formula; system; method; remark; result
gas-phase ion-pair formation e⁻ + SiMe(NEt2) → Si(NEt2)⁺ + CH3⁻ + e⁻; -; B2GP-PLYP-D3(BJ)//ωB97X-D3(BJ); not checked against measurements; thermochemical threshold at 0 K 9.08 eV
Mo(110) (clean surface); Hf atom (bonded to 4 O, and to Mo of the surface) of intact adsorbed Hf(OMe)4, coverage 0.89 per nm²; r2SCAN+rVV10; -; "shortest Hf–O bond 1.92 angstrom; distance from Hf to its farthest bonded O neighbor 2.12 angstrom; Hf–Mo bond length to the surface 2.78 angstrom; height above the topmost non-hydrogen atom of the adsorbate-free surface 2.4 angstrom"
free-standing (101)-cut membrane of rutile-structured GeO2 (P42/mnm) comprising 4 cationic layers; bare; one-shot HSE06 on r2SCAN+rVV10 orbitals and geometries; "not checked against measurements; the k-mesh can miss a band edge"; χ (bulk CBM, two-surface average) 4.97 eV
cubic diamond (C); Ti_{i}, neutral, 1e20 defects/cm³; r2SCAN + T-matrix and Boltzmann transport; this method missed its lab check; "κL reduction at 300 K 79 %; 300 K thermal resistivity rise due to defects 1.6 m K/kW"
InP (F-43m) with Si on 3.12% of the In sites (6.1×10²⁰ cm⁻³); periodic array of neutral dopants, at the undoped r2SCAN+rVV10 lattice, no spin-orbit coupling; DFT-r2SCAN; "not checked against measurements; the Fermi level is uncertain; the sampled k-points may miss some valleys"; EF relative to the CB edge 0.935 eV
Co substituting for Al at the Σ5 (310)[001] symmetric tilt grain boundary in CsCl-type RuAl; one solute atom per 0.84 nm²; DFT-PBEsol; "not checked against measurements; the host has moments that may be an artifact"; Δ(2γ_int) per solute atom in the Rice-Wang model, solute in the as-cleaved position (negative = embrittling) 0.64 eV
bare Ru(0001); "bis(ethylcyclopentadienyl)ruthenium adsorbed on a full inhibitor layer of 3-hexyne (bound by hexyne → C6H9* + ½ H2; 3.2 per nm²), 1.57 nm² cell"; optB88-vdW//r2SCAN+rVV10; not checked against measurements; molecular adsorption energy (negative if bound) -0.92 eV
the 180° domain wall on (21-30) in wurtzite MgS; an IDB* with a kink every 2½ cells, whose step moves those kinks, at +3% biaxial strain across the polar axis; LDA on r2SCAN+rVV10 geometries; not checked against measurements; "domain wall energy per unit area 73.1 mJ/m²; domain-wall migration barrier per unit area 37.0 mJ/m²"
β-Si3N4(0001) with 6.0 OH and 6.0 NH per nm²; recoil ejection of OH from the surface, kick along the outward normal to the group OH as a whole, which has 1 O-Si bond to the surface and whose O is outermost, 1.50 nm² cell at 0 K; r2SCAN molecular dynamics; not checked against measurements; "estimated outward kinetic energy of the ejected OH after a recoil of 7.048 eV 0.23 eV; estimated outward kinetic energy of the ejected OH after a recoil of 8.592 eV 2.02 eV"
gas-phase reaction TiCl4 + C6H5OH → Ti(OC6H5)Cl3 + HCl; "second reactant: a molecular model of a phenolic hydroxyl; surface modeled: an oxidised carbon mask, or a resist"; transition-state theory with Eckart tunneling on PW6B95-D3(BJ)//ωB97X-D3(BJ); not checked against measurements; "log10 of the high-pressure-limit rate constant (cm³ molecule⁻¹ s⁻¹) at 100 °C -19.4; log10 of the high-pressure-limit rate constant (cm³ molecule⁻¹ s⁻¹) at 200 °C -18.4; log10 of the high-pressure-limit rate constant (cm³ molecule⁻¹ s⁻¹) at 300 °C -17.8; log10 of the high-pressure-limit rate constant (cm³ molecule⁻¹ s⁻¹) at 400 °C -17.3"
gas-phase reaction SiF4(OMe2) → SiF4 + Me2O; -; ωB97M(2)//PBE0-D3(BJ); "not checked against measurements; a ligand is only loosely held"; bond dissociation enthalpy (BDE) at 298 K 19.3 kJ mol⁻¹
Al on In's site with added H near the interface of amorphous Al2O3 on amorphous In3GaZn2O8; 6.6 Å into the amorphous In3GaZn2O8 from interface 1; DFT-r2SCAN; "one site in one model; one charge is only metastable; the glass itself may hold the carrier; includes a wider rearrangement of the stack; the same calculation in HSE06 missed its lab check"; trap energy ET − EV for the +3/+1 transition, with respect to the a-In3GaZn2O8 valence band -0.34 eV